Within HSE06, rock-salt zinc(II) oxide(110) surface (9.0-Å-thick slab) is found to have an EA of 4.60 eV. Experiment gives ZnO (phase not stated) an electron affinity of 4.1 eV (from conduction band level). A free-standing 2D crystal of 2H-tungsten telluride (4L) was studied in HSE06@PBE, where its EA equals 3.38 eV. A free-standing 2D crystal of ordered In0.5Ga0.5Se [P-3m1] (2L) was studied in rev-vdW-DF2, where its EA equals 4.74 eV. A neutral missing Se atom (site 1 of 2) in a sheet of arsenic(III) selenide (supercell size: 30 atoms) was studied in HSEsol, where its EA equals 3.68 eV. Within LDA, germanium(001) surface (4.3 Å layer with hydrogen surface passivation) is found to have an EA of 3.39 eV. ordered Ge0.25Si0.75(010) surface [Pmc21] (20.1 Å layer with hydrogen surface passivation) was studied in HSE06@PBE, where its EA equals 3.46 eV. A free-standing 2D crystal of Cl2InTe2Y [Pc] (2L) was studied in LDA (remark: doubtful), where its EA equals 4.18 eV. Within LDA, chalcopyrite silver aluminium telluride(110) surface (11.0-Å-thick slab) is found to have an EA of 4.18 eV. Within PBEsol, As4CZr4(100) surface [I4/mmm] (4.6-Å-thick slab) is found to have an EA of 3.79 eV. Within r²SCAN, the (110) surface of TiRuTe [F-43m] (10.7 Å film) is found to have an EA of 3.70 eV. Within PBE, ordered GaP0.5Sb0.5(11-20) surface [P3m1] (8.3-Å-thick slab) is found to have an EA of 3.87 eV. Within HSEsol, GeSeSn2Te2(11-20) surface [P3m1] (8.5-Å-thick slab) is found to have an EA of 4.00 eV. Within HSE03, α-quartz silicon dioxide(0001) surface [P3121] (5.5-Å-thick slab) is found to have an EA of 4.61 eV. In experiments on SiO2 (phase not stated), the electron affinity is 0.9 eV. Within LDA, α-PbO2-type titania(100) surface (4.6-Å-thick slab) is found to have an EA of 4.98 eV. In the lab, TiO2 (phase not stated) shows an electron affinity of 4.1 eV (from conduction band minimum versus vacuum). Within HSE06@PBE, a neutral S vacancy (site 2 of 3) in a sheet of WSSe (27-atom cell) (remark: doubtful) is found to have an EA of 4.02 eV. ordered CuIn0.5Ga0.5O2(10-10) surface [P-3m1] (8.2-Å-thick slab) was studied in PBEsol, where its EA equals 4.67 eV.